DFT results

| formula | symmetry | method | formation energy [eV per atom] |
|---|---|---|---|
| Ta2VNb3C6 | C2/m, #12 | PET-OMAD-S (machine-learned potential) | -0.61 |